{"formula": "AgCo₂Ni", "sg": "P4/mmm", "xc": "PBEsol", "remark": "doubtful", "⟨vF⟩ [10⁵ m/s]": 2.401}
{"formula": "LiSnSr", "sg": "P-6m2", "xc": "r²SCAN", "remark": "doubtful", "⟨vF⟩ [10⁵ m/s]": 7.588}
{"formula": "omega-Ti", "case": "+0.5% uniaxial strain along [0001]", "xc": "TPSS", "⟨vF⟩ [10⁵ m/s]": 2.227, "strain energy [meV/atom]": 0.119, "axial stress under uniaxial loading (tensile positive) [GPa]": 1.228}
{"formula": "Si", "sg": "Pm-3m", "xc": "PBEsol+SOC", "remark": "doubtful", "⟨vF⟩ [10⁵ m/s]": 13.06}